Crystal & Symmetry & Method & Remark & Shear modulus (Hill average) [GPa] & Young's modulus (Hill average) [GPa] & Poisson's ratio (Hill average) & Longitudinal speed of sound in a polycrystal [km/s] & Transverse speed of sound in a polycrystal [km/s] & Elastic Debye temperature [K] \\
\hline
In2Sb2AlP5 & Cm & PET-OMat-S (machine-learned potential) & doubtful & 14.19 & 38.33 & 0.351 & 3.845 & 1.844 & 208.2 \\